| Formula | Case | Functional | Remark | E$_{seg}$, 9th → 3rd layer, under a dimer row (negative if favorable) [eV] |
|---|---|---|---|---|
| clean Si(001)-(2×1) with a top layer of P | neutral Bi atom on Si's site, 2.36 nm² cell | r²SCAN+rVV10 | this method missed its lab check; includes a rearrangement of the surface | 0.33 |